Relaxed structures from a DFT study of Zn on Al's site near the interface of amorphous Al2O3 on amorphous InGa3Zn2O8

They can include metastable forms and reference structures, such as a clean host or a free molecule. Learned potentials proposed many of the starting structures, and made any amorphous part.

A periodic cell (Al103Ga60In20O316Zn41, net moment 1 μB), relaxed in HSE06:
540
Lattice="11 11 0 -11 11 0 0 0 25.3497" pbc="T T T"
O 8.059 9.58 0.099
Ga -2.667 3.894 0.21
O -3.146 9.352 0.224
Ga -2.609 14.952 0.219
O 0.262 9.887 0.284
O 0.331 20.913 0.269
In 2.456 3.799 0.385
O 5.363 6.944 0.405
In 2.529 14.902 0.409
O -5.41 7.19 0.679
Zn -3.478 11.286 0.697
Zn 7.619 11.379 0.724
Zn -7.39 11.656 0.668
Zn 3.584 11.682 0.664
Ga -1.434 9.074 0.933
Ga -5.591 16.053 0.943
Ga -1.365 20.13 0.901
Ga 3.323 7.189 0.969
Ga 5.539 16.243 0.955
Ga 3.465 18.336 0.98
O -2.022 16.489 1.144
O 3.684 16.465 1.141
O 3.556 5.328 1.241
O -2.103 5.453 1.156
In -0.08 6.161 1.238
O 1.454 7.685 1.203
O -5.255 14.121 1.204
O 5.797 14.214 1.204
In -0.004 17.203 1.22
O 1.54 18.719 1.178
O -2.064 2.824 1.609
O -2.039 13.87 1.607
O 0.331 0.999 1.733
Zn -0.122 2.868 1.677
O 0.323 11.995 1.729
O -8.04 13.253 1.68
O 2.962 13.306 1.673
Zn -0.086 13.883 1.654
O -7.698 10.111 1.752
O 3.26 10.146 1.765
Zn -9.538 9.67 1.894
Zn 1.434 9.664 1.883
O -2.029 10.53 2.152
O 9.008 10.539 2.216
O -4.728 11.33 2.2
O 6.302 11.375 2.177
O -1.157 7.782 2.33
O 0.739 15.484 2.33
O -1.125 18.821 2.31
O 0.652 4.47 2.377
Ga -4.963 13.065 2.639
Ga 6.048 13.11 2.612
O 3.933 7.765 2.678
O -5.063 16.515 2.722
Zn -2.707 17.467 2.703
O -5.014 5.532 2.792
Zn -2.734 6.399 2.774
O -7.065 7.816 2.765
O 7.139 8.031 2.817
O -3.766 8.001 3.103
Ga -0.713 11.38 3.131
Ga 10.321 11.385 3.163
Zn -2.343 3.684 3.274
Ga 5.588 7.276 3.333
Zn -2.374 14.735 3.253
Ga -5.395 7.297 3.361
In 7.296 9.999 3.434
Ga -7.145 9.873 3.468
Ga 3.857 9.914 3.454
In -3.715 10 3.485
Ga -8.177 13.007 3.463
Ga 2.822 13.025 3.456
O 0.369 9.83 3.59
O 0.405 20.836 3.599
O 0.919 6.727 3.908
O -6.353 13.54 3.863
O -3.715 13.453 3.933
O 4.65 13.554 3.85
Zn -6.258 15.58 3.888
Zn 4.764 15.587 3.903
O 0.936 17.734 3.881
Ga -0.319 8.078 3.961
O 7.272 13.451 3.955
Ga -0.295 19.09 3.952
Ga 1.24 4.818 4.086
Ga 1.252 15.824 4.065
Zn 2.774 7.143 4.223
O -8.126 11.35 4.155
O 2.885 11.376 4.173
O -0.99 1.809 4.327
O -2.323 5.238 4.317
O -0.99 12.809 4.3
O -2.387 16.304 4.275
Zn 2.787 18.139 4.291
O -5.581 9.74 4.406
O 5.434 9.716 4.354
O 1.774 2.967 4.576
O 1.754 13.965 4.57
O 3.091 5.238 4.668
O 3.091 16.218 4.661
O -8.044 8.908 5.028
O 2.979 8.904 4.967
O -2.4 10.669 4.97
O 8.573 10.651 4.979
O 5.201 7.21 5.149
Zn -9.392 10.33 5.139
Zn 1.604 10.32 5.106
O -5.859 7.21 5.179
Ga -2.698 12.521 5.208
Ga 8.289 12.501 5.218
O -0.99 8.025 5.639
Ga -5.537 13.466 5.572
Ga 5.468 13.461 5.559
O -5.118 15.271 5.6
O 5.89 15.266 5.624
O -0.999 19.02 5.615
O 0.508 4.688 5.831
O 0.499 15.703 5.802
Zn -0.329 2.909 5.898
Ga 4.62 8.832 5.949
Zn -0.313 13.911 5.861
Ga -6.398 8.837 5.985
O -4.372 12.165 6.109
O 6.619 12.157 6.118
In -3.207 4.97 6.217
In -3.222 15.999 6.198
Zn 4.771 5.859 6.41
Zn 4.791 16.849 6.438
O -2.271 2.843 6.515
In 2.421 3.859 6.524
O -2.264 13.866 6.492
In 2.421 14.873 6.509
Zn -0.266 6.337 6.588
Zn -0.271 17.344 6.576
In -1.901 9.572 6.717
In 9.101 9.566 6.717
O 0.601 10.29 6.701
O -6.964 13.449 6.748
O 4.032 13.452 6.731
O 0.57 21.291 6.709
O -6.475 10.432 6.996
O 4.529 10.425 6.961
O -3.919 9.179 7.247
O 7.077 9.169 7.235
Ga -4.707 10.823 7.37
Ga 6.293 10.814 7.376
O 0.946 13.487 7.449
O 0.95 2.47 7.463
O -1.823 5.713 7.474
O 1.308 7.065 7.486
O -1.832 16.724 7.458
O 1.311 18.064 7.472
O -4.714 17.002 7.649
O 3.601 5.088 7.737
O -4.703 6.001 7.676
O 3.592 16.09 7.74
O -6.79 8.04 7.797
O 4.214 8.03 7.751
Ga 0.85 8.757 7.797
Zn -9.518 11.594 7.788
Zn 1.49 11.618 7.755
Ga 0.847 19.752 7.795
O -2.133 11.267 8.094
O 8.854 11.251 8.112
Ga 4.427 12.925 8.438
O -0.893 8.855 8.483
Ga -6.567 12.918 8.455
In -2.961 13.218 8.486
In 8.035 13.21 8.506
O -0.899 19.824 8.469
Ga 3.855 9.77 8.637
Zn 2.852 6.694 8.708
Ga -7.144 9.778 8.676
O -4.882 12.165 8.696
O 6.108 12.164 8.696
Zn 2.85 17.692 8.708
In -4.834 7.824 8.793
In 6.164 7.818 8.771
O -8.97 9.522 8.922
O 2.046 9.494 8.931
O -7.856 11.73 8.889
O 3.142 11.724 8.859
Ga -5.561 15.83 8.948
Ga 5.456 15.829 8.973
O -3.875 3.986 9.091
O -3.885 14.989 9.065
Ga 0.37 2.741 9.235
Zn -2.218 5.127 9.249
Ga 0.367 13.744 9.224
Zn -2.227 16.127 9.231
O -1.349 3.218 9.549
O -1.353 14.22 9.54
O -5.531 9.699 9.643
O 5.465 9.7 9.609
O 4.477 14.298 9.648
O 0.255 0.875 9.716
O 0.262 11.876 9.7
O -6.521 14.3 9.654
Ga -1.404 10.952 9.802
Ga 9.585 10.957 9.819
O 1.599 3.956 9.867
Ga -1.507 7.919 9.935
O 1.594 14.958 9.863
Ga -1.517 18.91 9.926
O -6.139 6.293 9.983
O 4.852 6.297 9.964
O -3.225 7.323 9.981
O -3.235 18.315 9.972
O -0.942 6.243 10.38
Zn -9.07 11.047 10.377
Zn 1.938 11.04 10.355
O -0.957 17.234 10.379
O 2.101 6.905 10.647
Zn -4.707 11.246 10.569
Zn 6.279 11.245 10.559
O -2.784 12.021 10.571
O 8.208 12.027 10.581
O 2.085 17.909 10.638
Ga 3.078 3.348 10.841
Ga 3.076 14.353 10.835
O -1.208 9.485 10.999
O -1.217 20.477 10.992
In 0.718 5.402 11.213
In 0.71 16.4 11.206
O -8.017 9.792 11.348
O 2.985 9.798 11.35
O -8.552 12.746 11.521
O 2.446 12.748 11.509
In -1.838 2.611 11.694
In -1.847 13.601 11.689
Zn -3.16 17.308 11.745
Zn -3.153 6.32 11.755
Ga 4.44 6.36 11.768
Ga 4.45 17.361 11.784
Ga 2.202 8.278 11.905
Ga 2.2 19.271 11.905
O 3.576 15.659 12.05
O -0.017 3.557 12.08
O 3.576 4.657 12.052
O -5.671 12.017 12.081
O 5.329 12.019 12.074
O -0.024 14.547 12.072
O -2.807 4.459 12.151
O -2.811 15.449 12.152
O -4.915 6.916 12.428
O 6.078 6.907 12.417
Zn -7.309 11.136 12.545
Zn 3.686 11.151 12.536
O -0.693 1.067 12.82
Ga 1.086 1.532 12.809
O -0.698 12.063 12.82
Ga 1.079 12.538 12.796
Ga -1.141 20.099 12.849
Ga -1.135 9.112 12.858
O 3.502 7.462 12.983
O -2.491 7.854 12.973
O 0.636 8.33 13.002
O 3.5 18.462 12.989
O -2.496 18.841 12.965
O 0.63 19.321 12.997
O 0.668 5.654 13.312
O 0.661 16.645 13.306
Ga -4.798 12.85 13.428
Ga 6.207 12.854 13.416
Ga 6.748 8.237 13.547
O -9.015 11.055 13.527
O 1.983 11.065 13.516
Ga -4.247 8.247 13.558
O -2.956 13.101 13.625
O 8.048 13.104 13.621
O -4.993 14.658 13.707
O 6.009 14.66 13.701
Al -3.161 4.092 13.842
Al 0.157 4.067 13.848
Zn 4.134 4.133 13.787
O -4.423 10.038 13.803
O 6.582 10.03 13.793
Al -3.165 15.088 13.843
Al 0.145 15.059 13.835
Zn 4.136 15.134 13.782
O 1.38 2.798 14.047
O 1.372 13.799 14.044
Al 0.726 7.072 14.291
Al 0.723 18.063 14.285
O -1.269 10.027 14.45
O 9.725 10.024 14.433
O -1.455 4.025 14.602
Ga -1.54 11.944 14.583
Ga 9.464 11.947 14.579
O -1.457 15.026 14.605
O -3.482 5.609 14.805
Al -7.237 7.504 14.835
Al 3.765 7.5 14.82
O -3.485 16.606 14.807
O 4.225 5.709 15.028
O 4.227 16.709 15.026
O -5.204 7.617 15.107
O 5.794 7.613 15.102
O -7.593 9.306 15.102
O 3.412 9.304 15.089
Al 2.049 10.477 15.145
O -5.464 12.359 15.137
O 5.545 12.358 15.124
Al -8.955 10.478 15.164
O 2.119 6.818 15.281
O -0.643 7.29 15.342
Al -4.501 10.844 15.338
Al 6.507 10.841 15.324
O 2.114 17.81 15.277
O -0.648 18.287 15.334
O 3.33 3.439 15.525
O 3.333 14.434 15.514
Al -5.1 5.799 15.635
Al -5.102 16.793 15.639
Al -2.205 6.502 15.741
Al -2.207 17.496 15.744
Al 1.517 2.523 15.823
Al 1.512 13.514 15.819
O -0.424 1.913 15.881
O 0.857 4.304 15.879
Al 2.56 5.14 15.867
O -2.908 11.382 15.919
O 8.098 11.379 15.914
O -0.424 12.911 15.877
O 0.86 15.295 15.898
Al 2.562 16.133 15.862
Al -1.016 20.002 15.933
Al -1.009 9.002 15.956
O 0.727 9.656 16.033
O 2.34 11.958 16.047
O 0.706 20.665 16.044
O -2.695 8.225 16.098
O -8.664 11.966 16.054
O -2.694 19.222 16.099
Al -6.167 13.704 16.182
Al 4.843 13.707 16.164
Al -1.126 3.575 16.383
Al -1.128 14.571 16.386
O -5.221 9.803 16.537
O 5.784 9.805 16.525
O -5.134 15.132 16.499
O 5.87 15.135 16.49
Al 6.635 8.217 16.745
Al -6.887 9.357 16.748
Al 4.119 9.356 16.729
Al -4.361 8.22 16.75
O -1.938 5.193 16.937
O -1.944 16.189 16.943
O -2.826 2.882 16.961
O -6.897 7.643 17.007
O 4.116 7.648 17.021
O -2.826 13.883 16.968
O -4.243 6.381 17.18
O -4.246 17.38 17.184
Al -3.606 4.432 17.362
Al -3.612 15.428 17.373
Al -2.939 12.22 17.481
Al 8.065 12.22 17.476
O 2.662 5.311 17.611
O -8.048 10.203 17.639
O 2.976 10.201 17.642
O 2.658 16.305 17.606
O -6.602 12.954 17.675
O 4.412 12.952 17.656
O 1.642 2.585 17.771
Al 1.223 9.629 17.76
O 1.644 13.57 17.766
Al 1.2 20.635 17.779
Al -8.229 12.034 17.917
Al 2.785 12.034 17.905
O -0.714 9.128 18.088
Al 2.935 17.978 18.139
O -0.718 20.135 18.129
O -0.578 3.486 18.196
Al 2.95 6.981 18.156
O 1.494 7.968 18.234
O -0.569 14.482 18.196
O 1.483 18.966 18.226
O -4.365 11.635 18.337
O 6.641 11.622 18.332
Al 1.272 15.346 18.323
Al 1.297 4.344 18.354
Al 0.022 1.82 18.531
O -4.062 8.54 18.477
O 6.932 8.545 18.471
O -1.524 11.83 18.47
O 9.458 11.828 18.492
Al 0.037 12.812 18.528
O 0.231 5.739 18.613
O -10.004 11.236 18.575
O 1.005 11.212 18.58
O 0.214 16.747 18.588
Al -1.433 5.073 18.95
Al -3.648 6.84 18.936
Al -3.659 17.845 18.939
Al -0.145 7.449 18.956
Al -1.44 16.077 18.951
Al -0.158 18.453 18.955
O -3.389 4.796 19.082
O -1.9 6.878 19.076
O -3.397 15.791 19.095
O -1.914 17.879 19.08
Al -5.771 12.563 19.221
Al 5.243 12.571 19.203
Al -1.426 10.265 19.328
Al -4.523 10.072 19.398
Al 6.478 10.076 19.386
Al 9.54 10.261 19.36
O -6.19 9.374 19.621
O 4.835 9.362 19.691
O -7.509 11.938 19.672
O 3.498 11.955 19.653
O 3.552 6.808 19.784
O 3.563 17.806 19.759
O 2.01 4.248 20.076
O -4.939 6.447 20.091
O 6.054 6.451 20.099
O 6.073 13.917 20.123
O 1.967 15.261 20.057
O 0.58 1.921 20.241
O -2.92 10.107 20.206
O 8.047 10.067 20.248
O 0.586 12.897 20.238
O -4.976 13.94 20.155
Al 1.103 11.148 20.472
Al -9.918 11.171 20.467
Al -4.75 15.721 20.546
Al 6.241 15.705 20.518
Al -5.996 7.847 20.607
O -8.82 9.748 20.568
O 2.235 9.746 20.62
O -5.174 11.481 20.622
O 5.804 11.478 20.615
O -1.126 4.712 20.675
O 0.285 7.518 20.674
Al 5.007 7.843 20.666
Al -7.145 10.46 20.663
Al 3.9 10.518 20.675
O -1.126 15.714 20.671
O 0.285 18.504 20.671
Al 3.032 5.516 20.839
O -0.444 10.321 20.756
Al 3.041 16.501 20.799
O -0.466 21.357 20.773
Al 1.402 14.04 21.231
Al 1.406 3.045 21.25
O 4.459 15.596 21.363
O 4.473 4.678 21.479
Al 0.12 5.848 21.52
Al 1.829 8.148 21.549
O -4.651 8.634 21.55
Al -4.333 12.835 21.483
Al 6.666 12.822 21.484
Al 0.159 16.826 21.514
Al 1.819 19.161 21.518
O 6.344 8.548 21.673
O 1.867 6.246 21.927
O 3.696 8.116 21.935
O -7.312 8.232 21.855
Al -3.286 9.595 21.865
Al 7.694 9.555 21.926
O 1.91 17.261 21.909
O -3.723 4.881 22.022
O -2.663 13.366 21.979
O 8.345 13.351 21.973
Al -2.042 4.209 22.138
O -3.734 15.899 22.062
O 2.769 13.461 22.25
Al -2.028 15.255 22.155
O -9.885 11.419 22.259
O 1.096 11.411 22.264
O -8.214 13.471 22.264
O 0.493 3.979 22.393
O 0.51 14.982 22.382
O -6.993 10.938 22.462
O 4 10.977 22.464
Al -0.279 10.183 22.577
Al 4.215 14.401 22.647
Al -0.275 21.189 22.584
O -1.813 9.066 22.701
Al -6.771 14.402 22.683
O -1.785 20.057 22.702
O -1.129 6.05 22.76
O -3.795 11.108 22.832
O 7.185 11.122 22.839
O 5.706 13.473 22.832
O -1.075 17.024 22.765
O -5.294 13.448 22.85
O 0.892 8.832 23.037
Al -8.417 11.834 23.028
Al 2.56 11.837 23.038
O 0.929 19.849 23.023
Al -4.353 5.772 23.424
O -5.914 6.412 23.37
Al -1.683 7.485 23.531
Al -6.707 7.925 23.454
Al -5.526 10.811 23.488
Al 5.444 10.865 23.537
Al -2.466 12.363 23.455
Al 8.523 12.35 23.455
Al -4.291 16.768 23.52
Al -1.632 18.47 23.54
O 5.078 6.406 23.638
Al 4.281 7.993 23.569
O -1.686 3.8 23.94
O -0.967 11.474 23.861
O 10.052 11.503 23.86
O -1.671 14.782 23.941
O -3.351 7.117 24.015
O -3.241 18.033 24.027
Al 0.068 3.995 24.06
O -5.53 9.15 24.107
Al 0.098 14.979 24.056
O 5.326 9.26 24.178
O -6.875 14.509 24.444
O 4.104 14.525 24.404
O -8.021 8.028 24.625
O 2.881 7.952 24.642
O -8.83 11.601 24.685
O 2.14 11.553 24.689
O -4.33 4.594 24.81
Al 1.085 8.374 24.779
O 7.588 12.961 24.846
Al -5.203 13.566 24.757
Al 5.758 13.641 24.757
O -4.309 15.511 24.839
Al 1.156 19.398 24.765
O -5.818 11.846 24.885
O 5.147 11.94 24.899
O -3.407 12.878 24.867
O 0.947 5.158 25.021
O -0.689 7.7 24.987
Al -4.356 8.194 25.037
O 0.987 16.151 25.003
O -0.598 18.709 24.974
O 0.558 2.618 25.076
Zn 6.717 8.283 25.142
O 0.549 13.598 25.064
Al 0.456 0.764 25.215
Al 0.433 11.753 25.217
